Computed values

## ordered Cd$_{0.5}$Hg$_{0.5}$S (P3m1, No. 156)
DFT-PBEsol results
volume: 25.2 Å³ per atom

## BaFCl (P4/nmm, No. 129), in the SrFCl lattice
AM05 results
electron effective mass: 0.49 electron masses

## Ti$_2$InN MAX phase
LDA (VWN) results
density of states within about 0.2 eV of the Fermi level: 0.563 states/eV per atom

## α-hafnium metal
WC results
density of states within about 0.2 eV of the Fermi level: 0.795 states/eV per atom
mean Fermi velocity: 3.930 10⁵ m/s

## rock-salt MgSe (Fm-3m), +1.5% uniaxial strain along [110]
DFT-PBEsol results
Poisson's ratio (Hill average): 0.220
longitudinal speed of sound in a polycrystal: 5.356 km/s
transverse speed of sound in a polycrystal: 3.210 km/s
elastic Debye temperature: 387.0 K

## Pb$_3$Se$_2$Te (P-3m1, No. 164)
DFT (LDA) results
formation energy: -0.47 eV per atom

## W2BSi (P-6m2)
DFT-r2SCAN results
volume: 13.0 Å³ per atom

## KLiSe (P4/nmm), on the lattice of KLiTe
DFT-r2SCAN results
computed smallest direct gap: 2.488 eV

## potassium mercury arsenide KHgAs (P6$_3$/mmc, No. 194)
DFT-PBEsol results
bulk modulus: 29 GPa

## intermetallic Pt$_2$CuAl (P3m1, No. 156)
DFT-PBE results
volume: 14.5 Å³ per atom

## intermetallic CoNiAl$_2$ (P4/mmm, No. 123)
DFT-PBEsol results
density: 6.186 g/cm³
mean distance to the nearest neighbour: 2.464 Å
mean distance from Ni to its 8 nearest neighbours: 2.464 Å
mean distance from Co to its 8 nearest neighbours: 2.464 Å

## VWSi4 (Cmmm)
DFT-PBEsol results
computed band gap: 0.00 eV